Simulation summary

formula  functional  result
As atom jumping along Si(0)–Si(III)–O in Si(111)/SiO₂ interface model A (entry 13, d(Si–Si) = 2.34 Å, ∠Si–O–Si = 133°) at strain ε = -8.1% and charge q = -1  PET-MAD (a learned potential)  ΔE_f referenced to the atom in the Si crystal and the host at the same charge q 2.67 eV; hop reaction energy (E_FS − E_IS) 2.71 eV
single P hop via Si⁰-Si²⁺-O (q = +1, Si(001)/SiO₂ interface, model A, entry no. 50, r(Si-Si) = 2.35 Å, θ(Si-O-Si) = 148°)  PET-MAD (a learned potential)  ΔE_f referenced to the atom in the Si crystal and the host at the same charge q 2.52 eV; migration barrier 1.50 eV
H hopping along Si⁰-Si²⁺-O at a Si(001)/SiO2 interface, model A (entry 30: Si-Si 2.39 Å, Si-O-Si 141°) at +1.0% strain with charge +1  HSE  ΔE_f referenced to the atom in the Si crystal and the host at the same charge q -1.53 eV; hop reaction energy (E_FS − E_IS) 0.129 eV; migration barrier 1.73 eV
Si hopping along Si³⁺-Si³⁺-O at a Si(001)/SiO2 interface, model B (entry 2: Si-Si 2.26 Å, Si-O-Si 125°) with charge +1  HSE  ΔE_f referenced to the atom in the Si crystal and the host at the same charge q 4.30 eV; migration barrier 0 eV
B hopping along Si⁰-Si³⁺-O at a Si(110)/SiO2 interface, model E (entry 2: Si-Si 2.30 Å, Si-O-Si 121°) with charge +1  HSE  ΔE_f referenced to the atom in the Si crystal and the host at the same charge q 1.29 eV; hop reaction energy (E_FS − E_IS) 0.304 eV; migration barrier 1.85 eV
Ca hopping along O-Si⁴⁺-O in amorphous SiO2, model A (around 111: Si-O-Si 150° and 136°) with charge +2  HSE  ΔE_f referenced to the atom in the Si crystal and the host at the same charge q -14.1 eV; hop reaction energy (E_FS − E_IS) 0.0485 eV
O migration along the O-Si⁴⁺-O path in a-SiO₂ in charge state -1 (model E, site 40, Si-O-Si angles 123° and 119°)  PET-MAD (a learned potential)  ΔE_f referenced to the atom in the Si crystal and the host at the same charge q 3.97 eV; hop reaction energy (E_FS − E_IS) 1.09 eV